- ZnCrSi4O10 (space group P4/ncc): r2SCAN+U nearest-neighbour bond length d(Si–O) 1.61 Å, nearest-neighbour bond length d(Cr–O) 2.05 Å, nearest-neighbour bond length d(Zn–O) 2.08 Å
- Y₃Co₂Ge₄ (space group C2/m): r²SCAN nearest-neighbour bond length d(Co–Ge) 2.35 Å, nearest-neighbour bond length d(Y–Co) 2.91 Å, nearest-neighbour bond length d(Y–Ge) 2.97 Å
- Na₅ReN₄ (space group Pmmn): r²SCAN nearest-neighbour bond length d(Re–N) 1.83 Å, nearest-neighbour bond length d(Na–N) 2.38 Å
- Sr₄FeNbO₈ (space group Cmmm): r2SCAN+U nearest-neighbour bond length d(Nb–O) 1.95 Å, nearest-neighbour bond length d(Fe–O) 2.00 Å, nearest-neighbour bond length d(Sr–O) 2.42 Å
- Ti3TaSn2 (space group Cmmm): r²SCAN nearest-neighbour bond length d(Ti–Sn) 2.80 Å, nearest-neighbour bond length d(Ti–Ta) 2.88 Å
- CsNaThCl₆ (space group P3̄1c): r2SCAN+rVV10 nearest-neighbour bond length d(Th–Cl) 2.69 Å, nearest-neighbour bond length d(Na–Cl) 2.78 Å, nearest-neighbour bond length d(Cs–Cl) 3.44 Å
- Sr3Ni2Ge4 (space group C2/m): r²SCAN nearest-neighbour bond length d(Ni–Ge) 2.31 Å, nearest-neighbour bond length d(Sr–Ge) 3.30 Å
- In9GaBi2 (space group P4/mmm): r²SCAN nearest-neighbour bond length d(In–Ga) 3.20 Å, nearest-neighbour In–In distance 3.20 Å, nearest-neighbour bond length d(In–Bi) 3.34 Å
- TiCu₂P₂ (space group P6₃/mmc): r²SCAN nearest-neighbour bond length d(Cu–P) 2.26 Å, nearest-neighbour bond length d(Ti–P) 2.59 Å
- V₅MoCr₆ (space group Cmmm): r²SCAN nearest-neighbour bond length d(V–Cr) 2.53 Å, nearest-neighbour bond length d(Mo–Cr) 2.57 Å
- LuRuH4 (space group Ama2): r²SCAN nearest-neighbour bond length d(Ru–H) 1.66 Å, nearest-neighbour bond length d(Lu–H) 2.27 Å
- LiMoBr₆ (space group C2/m): r2SCAN+U+rVV10 nearest-neighbour bond length d(Mo–Br) 2.47 Å, nearest-neighbour bond length d(Li–Br) 2.60 Å
- Ag₂AsPS₄ (space group P1): r2SCAN+rVV10 nearest-neighbour bond length d(P–S) 2.09 Å, nearest-neighbour bond length d(As–S) 2.21 Å, nearest-neighbour bond length d(Ag–S) 2.47 Å
- AmZrF₆ (space group Cmme): r²SCAN nearest-neighbour bond length d(Zr–F) 2.04 Å, nearest-neighbour bond length d(Am–F) 2.51 Å
- Hf₄ZnC₂P (space group P6̄m2): r²SCAN nearest-neighbour bond length d(Hf–C) 2.29 Å, nearest-neighbour bond length d(Hf–P) 2.62 Å, nearest-neighbour bond length d(Hf–Zn) 2.94 Å
- AgBi (space group P2₁/m): r2SCAN+rVV10 nearest-neighbour Ag–Ag distance 2.83 Å, nearest-neighbour bond length d(Ag–Bi) 2.95 Å
- Rh5CuAl4 (space group P4/mmm): r²SCAN nearest-neighbour bond length d(Rh–Al) 2.51 Å, nearest-neighbour bond length d(Rh–Cu) 2.59 Å
- MgMnPd2 (space group I4/mmm): r²SCAN nearest-neighbour bond length d(Mg–Pd) 2.72 Å, nearest-neighbour bond length d(Mn–Pd) 2.72 Å
- PbSn3Po4 (space group Cmmm): r2SCAN+rVV10 nearest-neighbour bond length d(Sn–Po) 3.22 Å, nearest-neighbour bond length d(Pb–Po) 3.28 Å
- Ca₈Pt₃Au₂ (space group Cmmm): r²SCAN nearest-neighbour bond length d(Ca–Pt) 2.99 Å, nearest-neighbour bond length d(Ca–Au) 3.09 Å
- YCo₄Sn₁₂ (space group Im3̄): r²SCAN nearest-neighbour bond length d(Co–Sn) 2.52 Å, nearest-neighbour bond length d(Y–Sn) 3.41 Å
- ordered Rb₀.₅K₀.₅MgH₃ (space group P4/mmm): r²SCAN nearest-neighbour bond length d(Mg–H) 1.98 Å, nearest-neighbour bond length d(K–H) 2.82 Å, nearest-neighbour bond length d(Rb–H) 2.86 Å
- CoNi₅Pt₆ (space group Cmmm): r²SCAN nearest-neighbour bond length d(Co–Pt) 2.62 Å, nearest-neighbour bond length d(Ni–Pt) 2.62 Å
- PbIrF7 (space group P-1): r2SCAN+rVV10 nearest-neighbour bond length d(Ir–F) 1.85 Å, nearest-neighbour bond length d(Pb–F) 2.30 Å